{"compound": "TaWAu", "space_group": "P4/nmm", "method": "PBEsol", "computed band gap Eg [eV]": 0.0}
{"compound": "triclinic Mo3VS3Te5", "space_group": "No. 1", "system": "S_i^{×}, 24-atom cell, from the pure elements", "method": "HSE06", "remark": "doubtful: it includes the strain energy of another functional's geometry", "ΔEf [eV]": 1.0}
{"compound": "Ga2Al3", "space_group": "R-3m", "system": "(10-11) surface, 10.0 Å film", "method": "HSE06", "work function [eV]": 4.2}
{"compound": "monoclinic ScRh4", "space_group": "No. 12", "system": "La_Sc, 1 in 6", "method": "r2SCAN", "substitution energy E_sub [eV]": 1.7}
{"compound": "monoclinic K2AuAsS4", "space_group": "No. 11", "system": "Au_As^{×}, 32-atom cell, from the pure elements", "method": "r²SCAN+D3(BJ)-ATM", "remark": "doubtful: it includes the strain energy of another functional's geometry", "ΔEf [eV]": 3.6}
{"compound": "Ru5CoAl6", "space_group": "Cmmm", "method": "PBEsol+DMFT", "max. long-lived d moment (PM state) [μB]": 0.211, "max. instantaneous d moment [μB]": 1.399, "quasiparticle mass enhancement 1/Z": 1.243}
{"compound": "Rb2LiCrI6", "system": "slab model of the (10-10) surface, about 14 Å thick (on the ordered crystal's own axes)", "method": "SOGGA", "conduction band minimum below the vacuum level [eV]": 3.9}
{"compound": "trigonal Ca2Au2PSb", "space_group": "No. 156", "method": "PET-OMat-S (machine-learned potential)", "lowest zone-center optical phonon frequency (negative if imaginary) [1/cm]": 45.07}
{"compound": "Hf2MoPd", "space_group": "P4/mmm", "system": "(110) surface, 7.0 Å film", "method": "PBEsol", "work function [eV]": 4.3}
{"compound": "rhombohedral Sc2GeN", "space_group": "No. 166", "system": "V_Sc^{×}, 28-atom cell, from the pure elements", "method": "PET-OMat-S (machine-learned potential)", "ΔEf [eV]": 3.1}
{"compound": "monoclinic La3BiO3", "space_group": "No. 12", "method": "r2SCAN", "Bi–neighbour distance averaged over the 21 closest atoms [angstrom]": 3.833}
{"compound": "tetragonal KLaTi2O6", "space_group": "No. 123", "system": "N_O (site 3 of 3), 16.7% N", "method": "AM05", "cell spin magnetic moment [μB]": 1, "largest atomic spin magnetic moment [μB]": 0.623}
{"compound": "tetragonal Hf4PtPd", "space_group": "No. 123", "system": "Ti_Hf (next to 9 Hf, 1 Pd and 4 Pt), 6.25% Ti", "method": "r2SCAN", "DOS within ~0.4 eV of EF [states/eV per atom]": 0.579}
{"compound": "CaFePN", "space_group": "P4/nmm", "system": "(100) surface, 7.3 Å film", "method": "r2SCAN", "DOS within ~0.2 eV of EF [states/eV per atom]": 0.239, "spin polarisation near the Fermi level [%]": -9.39, "largest atomic spin magnetic moment [μB]": 2.070}
{"compound": "monoclinic MgCd3Hg4Se8", "space_group": "No. 5", "method": "PBEsol", "Mg–neighbour distance averaged over the 4 closest atoms [angstrom]": 2.618, "Cd–neighbour distance averaged over the 4 closest atoms [angstrom]": 2.668}
{"compound": "GaAlAs2", "space_group": "P3m1", "system": "neutral As vacancy (site 5 of 6), 48-atom cell, from the pure elements", "method": "PBEsol+D3(BJ)", "remark": "doubtful: it includes the strain energy of another functional's geometry", "ΔEf [eV]": 3.9}
{"compound": "NiAs-type titanium monosulphide", "system": "Se_S, 6.25% Se", "method": "r2SCAN", "lattice parameter a [angstrom]": 3.279, "lattice parameter c [angstrom]": 6.434, "⟨dNN⟩ (dopant site, 6-fold coordination) [angstrom]": 2.554, "ΔV/V (per-atom volumes) [%]": 1.015}
{"compound": "monoclinic Ba3IrO6", "space_group": "No. 12", "system": "(0 1 0) facet, 6.0 Å film", "method": "PBEsol", "remark": "not the ground state", "largest atomic spin magnetic moment [μB]": 1.145}
{"compound": "orthorhombic In4Al3Sb7", "space_group": "No. 44", "system": "Pb_In (site 2 of 2), 1 in 8", "method": "PBEsol", "substitution energy E_sub [eV]": 0.9}
{"compound": "tetragonal RhPtAg", "space_group": "No. 129", "method": "PET-OMAD-S (machine-learned potential)", "ΔEf [eV per atom]": 0.0}
{"compound": "Cs2CaZn2Se4", "space_group": "C2/m", "method": "r2SCAN", "ΔEf [eV per atom]": -1.4}
{"compound": "tetragonal YRh2Zn4", "space_group": "No. 136", "system": "(1 0 0) facet, 7.4 Å film", "method": "optB88-vdW", "work function [eV]": 4.2}
{"compound": "4H-Ge", "space_group": "P63/mmc", "system": "(10-11) surface, 4.2 Å film, hydrogen-capped", "method": "HSE06", "IP [eV]": 5.4}
{"compound": "Ba2CdAsP", "space_group": "Ima2", "method": "r2SCAN", "remark": "doubtful", "harmonic mean of the directional hole effective masses [m_0]": 0.554}